| Crystal | Space group | Case | Functional | Result |
|---|---|---|---|---|
| Ti2Ru3Al3 | P-4m2 | -0.8% biaxial strain in the (100) plane | PET-OMat-S (machine-learned potential) | energy relative to the unstrained cell 0.594 meV/atom; mean in-plane stress, positive in tension -0.901 GPa |
| Sc2GaN3 | P-3m1 | +1% biaxial strain in the (0001) plane | PET-OMAD-S (machine-learned potential) | volume 10.7 Å³/atom |